P on Si's site next to Sc on Si's site in 4H-SiC [P63mc] (in its lowest form at each charge) was studied in HSE06 (remark: not checked against measurements), where its change in charged-state formation energy at E_F = VBM, q = +1, hydrostatic ΔV/V = -1.5% equals 139 meV, its change in charged-state formation energy at E_F = VBM, q = +1, hydrostatic ΔV/V = +1.5% equals -137 meV, its E_form(ε_biax = -2%) − E_form(ε_biax = 0), (001) plane, q = +1, E_F = E_V equals 508 meV, its E_form(ε_biax = +2%) − E_form(ε_biax = 0), (001) plane, q = +1, E_F = E_V equals -368 meV, its E_form(ε = -1%) − E_form(ε = 0), uniaxial σ ∥ [100], q = +1, E_F = E_V, lowest-energy orientation equals 131 meV and its E_form(ε = +1%) − E_form(ε = 0), uniaxial σ ∥ [100], q = +1, E_F = E_V, lowest-energy orientation equals -81 meV.
The Sc–C complex (ScHf–CO) in HfZrO4 [Pc] (ordered alloy, lowest-energy configuration for each charge state) was studied in HSE06 (remark: not checked against measurements), where its change in charged-state formation energy at E_F = VBM, q = -1, hydrostatic ΔV/V = -1.5% equals 135 meV, its change in charged-state formation energy at E_F = VBM, q = -1, hydrostatic ΔV/V = +1.5% equals -139 meV, its E_form(ε_biax = -2%) − E_form(ε_biax = 0), (001) plane, q = -1, E_F = E_V equals 78 meV, its E_form(ε_biax = +2%) − E_form(ε_biax = 0), (001) plane, q = -1, E_F = E_V equals -173 meV, its formation energy change ΔE_form at the VBM for defect charge -1 (uniaxial stress ∥ [100], -1% strain) equals -89 meV and its formation energy change ΔE_form at the VBM for defect charge -1 (uniaxial stress ∥ [100], +1% strain) equals 73 meV.
The Sn–Cu complex (SnZn–CuZn) in wurtzite ZnO [P6_3mc] (lowest-energy structure taken separately for each charge) was studied in HSE06 (remark: not checked against measurements), where its change in charged-state formation energy at E_F = VBM, q = +1, hydrostatic ΔV/V = -1.5% equals 164 meV, its change in charged-state formation energy at E_F = VBM, q = +1, hydrostatic ΔV/V = +1.5% equals -174 meV, its E_form(ε_biax = -2%) − E_form(ε_biax = 0), (001) plane, q = +1, E_F = E_V equals 412 meV, its E_form(ε_biax = +2%) − E_form(ε_biax = 0), (001) plane, q = +1, E_F = E_V equals -444 meV, its E_form(ε = -1%) − E_form(ε = 0), uniaxial σ ∥ [100], q = +1, E_F = E_V, lowest-energy orientation equals 68 meV and its E_form(ε = +1%) − E_form(ε = 0), uniaxial σ ∥ [100], q = +1, E_F = E_V, lowest-energy orientation equals -58 meV.
Within HSE06, the vacancy–Si complex (VGa–SiGa) in cubic GaAs (lowest-energy structure taken separately for each charge) is found to have a change in charged-state formation energy at E_F = VBM, q = -2, hydrostatic ΔV/V = -1.5% of -139 meV, a change in charged-state formation energy at E_F = VBM, q = -2, hydrostatic ΔV/V = +1.5% of 120 meV, a ΔE_f at -2% biaxial strain in the (001) plane, lowest-energy defect orientation, q = -2, E_F = E_VBM of -415 meV, a ΔE_f at +2% biaxial strain in the (001) plane, lowest-energy defect orientation, q = -2, E_F = E_VBM of -147 meV, an E_form(ε = -1%) − E_form(ε = 0), uniaxial σ ∥ [110], q = -2, E_F = E_V, lowest-energy orientation of -176 meV and an E_form(ε = +1%) − E_form(ε = 0), uniaxial σ ∥ [110], q = -2, E_F = E_V, lowest-energy orientation of -38 meV.
Sr on La's site next to Sr on La's site in rhombohedral LaAlO3 [R-3c] (in its lowest form at each charge) was studied in HSE06 (remark: rough, as the host's stress is far from linear; depends on the cell's size; not checked against measurements), where its formation energy relative to the unstrained crystal at -1.5% hydrostatic volume strain, defect charge 0 equals 104 meV, its formation energy relative to the unstrained crystal at +1.5% hydrostatic volume strain, defect charge 0 equals -111 meV, its formation energy at -1% strain under [100] uniaxial stress relative to the unstrained crystal, charge state 0, energetically most favourable orientation equals 20 meV and its formation energy at +1% strain under [100] uniaxial stress relative to the unstrained crystal, charge state 0, energetically most favourable orientation equals -40 meV.
The Y–Sc complex (YHf–ScHf) in baddeleyite-type HfO2 (lowest-energy structure taken separately for each charge) was studied in HSE06 (remark: the pair may not be bound; not checked against measurements), where its change in charged-state formation energy at E_F = VBM, q = -2, hydrostatic ΔV/V = -1.5% equals 173 meV, its change in charged-state formation energy at E_F = VBM, q = -2, hydrostatic ΔV/V = +1.5% equals -150 meV, its E_form(ε_biax = -2%) − E_form(ε_biax = 0), (001) plane, q = -2, E_F = E_V equals 457 meV, its E_form(ε_biax = +2%) − E_form(ε_biax = 0), (001) plane, q = -2, E_F = E_V equals -371 meV, its formation energy change ΔE_form at the VBM for defect charge -2 (uniaxial stress ∥ [100], -1% strain) equals 126 meV and its formation energy change ΔE_form at the VBM for defect charge -2 (uniaxial stress ∥ [100], +1% strain) equals -127 meV.
Within HSE06, the Sn–Al complex (SnC–AlC) in diamond (C) (lowest-energy structure taken separately for each charge) is found to have a formation energy relative to the unstrained crystal at -1.5% hydrostatic volume strain, defect charge 0 of 1055 meV, a formation energy relative to the unstrained crystal at +1.5% hydrostatic volume strain, defect charge 0 of -1032 meV, a formation energy relative to the unstrained crystal at -2% biaxial strain in the (001) plane, most stable orientation, defect charge 0 of 2268 meV, a formation energy relative to the unstrained crystal at +2% biaxial strain in the (001) plane, most stable orientation, defect charge 0 of -2536 meV, a formation energy at -1% strain under [110] uniaxial stress relative to the unstrained crystal, charge state 0, energetically most favourable orientation of 442 meV and a formation energy at +1% strain under [110] uniaxial stress relative to the unstrained crystal, charge state 0, energetically most favourable orientation of -661 meV.